According to r²SCAN, the sigma-3 [1-10] tilt boundary joining the (11-1) plane of one bcc Nb grain to the (-1-15) plane of the other has a shortest Nb-Nb contact of 2.55 Å.